Calculated properties

## PtNi2Cu3 in P3m1, (11-20) surface, 6.5 Å film
hybrid DFT (HSE06) results
calculated band gap: 0.00 eV

## Y2Co3Ge in P6_3/mmc
DFT-PBEsol results
calculated band gap: 0.00 eV

## InNiO3 in R3c, (11-20) surface, 5.2 Å film
r²SCAN+rVV10 results
calculated band gap: 0.54 eV

## Ba4Hf2ZrTiS12 in I4mm
M08-SO results
calculated band gap: 3.33 eV

## Mg3ZnAl (110) in C2/m, 12.5 Å thick
HISS results
calculated band gap: 0.00 eV

## In2GaAsSb2 (100) in I-4m2, 6.6 Å thick
hybrid DFT (HSE06) results
calculated band gap: 0.61 eV

## Se8TeO3 in C2
M06-2X results
calculated band gap: 3.50 eV

## Rb2Ag2CdHgSe4 in C222
hybrid DFT (HSE06) results
calculated band gap: 1.23 eV